Simulation summary

SnS (Pnma, #62) by r2SCAN with independent particles and G0W0's gap, at 1064 nm -> refractive-index anisotropy Δn at 1064 nm (when below the direct energy gap) 0.484, n at 1064 nm (for ħω < direct E_g) 4.11